First-principles data

Task: estimate the vdW-DF result for Co2Ir2Sb4TeSe3 in No. 1 (remark: doubtful: it includes the strain energy of another functional's geometry).
Answer: energy of mixing from Ir4Sb4TeSe3 and Co4Sb4TeSe3 in the R3 structure 1.226 meV/atom